Crystal	Case	Functional	Remark	Initial-state contribution to the Se 3d core-level shift relative to substitutional Se on the Si site in charge state 0 [eV]
Si	bismuth-selenium pair (Bi_Si–Se_Si), charge +1, atom: Se with 3 Si at 2.41 Å and 1 Bi at 3.21 Å, part of the defect	r²SCAN ΔSCF	such values missed their lab check, which had only other elements; one k-point can split like atoms by about 0.3 eV	-0.03